Computed values

Q: What does the learned potential PET-MAD, at its own relaxed structure and not DFT's give for Cu₃P₂ (#160)?
A: The volume in a learned potential, at its own relaxed structure is 15.16 Å³ per atom, the formation energy in a learned potential, at its own relaxed structures is 0.035 eV per atom and the energy above rivals in a learned potential, at its own relaxed structures is 147 meV per atom.

Task: estimate the r²SCAN result for Cu₄Si₃ (#164).
Answer: magnetic moment 0.00 μB per atom

Q: What does r2SCAN+U give for Ni2FeF7 (C2221)?
A: The largest atomic moment is 4.03 μB, the magnetisation is 0.00 T and the lead of parallel spins over the best other order is -46 meV per magnetic atom.

Task: estimate the r2SCAN+rVV10 result for Ti₂RuO₇ (#194).
Answer: largest atomic moment 0.65 μB, magnetisation 0.00 T and lead of parallel spins over the best other order -53 meV per magnetic atom

Q: What does r2SCAN+rVV10 give for Bi2IrVTe6 (P21/c)?
A: The formation energy is -0.29 eV per atom.

Task: estimate the r²SCAN result for BaBiSbSe₂ (#11).
Answer: magnetic moment 0.00 μB per atom

Q: What does r2SCAN+U give for NaCrF₆ (#148) (remark: the magnetic order is undecided)?
A: The largest atomic moment is 0.86 μB, the magnetisation is 0.11 T and the lead of parallel spins over the best other order is 0.0 meV per magnetic atom.

Q: What does r2SCAN+rVV10 give for InGaSnGe2Te (Pmma)?
A: The magnetic moment is 0.00 μB per atom.

Task: estimate the r²SCAN result for YNiO₃ (#1).
Answer: formation energy -2.39 eV per atom

Q: What does r²SCAN give for InReO₄ (#109)?
A: The shear modulus is 74 GPa and the Young's modulus is 199 GPa.

Task: estimate the r2SCAN+U result for SrTiAsF (#129).
Answer: volume 20.2 Å³ per atom

Task: estimate the r2SCAN+rVV10 result for ScHg₂Sn (#139).
Answer: formation energy -0.32 eV per atom